DFT results

r2SCAN+U predicts that o-LuFeO<sub>3</sub> has a bulk modulus of 199 GPa.
r2SCAN predicts that Ca<sub>3</sub>Hf<sub>5</sub>Zr<sub>2</sub>N<sub>10</sub> (C2/m) has a bulk modulus of 216 GPa.
r2SCAN gives Zn2Zr7N10 (C2/m) a bulk modulus of 185 GPa.
r2SCAN predicts that Zr2FeH5 (P4/ncc) has a bulk modulus of 138 GPa.
r2SCAN predicts that Bi<sub>2</sub>MgO<sub>6</sub> (magnesium bismuthate) (Pbcn) has a bulk modulus of 118 GPa.
r2SCAN+rVV10 gives cerium brannerite (CeTi<sub>2</sub>O<sub>6</sub>) a bulk modulus of 159 GPa.
r2SCAN predicts that La2RuAl3 (P63/mmc) has a bulk modulus of 83 GPa.
r2SCAN+rVV10 gives Sb<sub>4</sub>Te<sub>2</sub>Se (R-3m) a bulk modulus of 33 GPa.
r2SCAN gives Ba<sub>4</sub>Ni<sub>2</sub>Ir<sub>3</sub>In (P2/m) a bulk modulus of 28 GPa.
r2SCAN+rVV10 gives Sr<sub>2</sub>CaF<sub>6</sub> (P3<sub>1</sub>12) a bulk modulus of 82 GPa.
r2SCAN gives CsNb<sub>5</sub>O<sub>13</sub> (C2/m) a bulk modulus of 81 GPa.
r2SCAN+rVV10 gives Cu<sub>2</sub>NiGe (Pmmn) a bulk modulus of 174 GPa.